First-principles data

cubic Li2IrIn [#216]
functional: r²SCAN
bulk elastic modulus: 91 GPa

cubic PrMg3 [#225]
functional: r²SCAN
bulk elastic modulus: 40 GPa

tetragonal SrRu2Ga2C [#123]
functional: r²SCAN
bulk elastic modulus: 138 GPa

rhombohedral Ag2PtF6 [#148]
functional: r2SCAN+rVV10
bulk elastic modulus: 43 GPa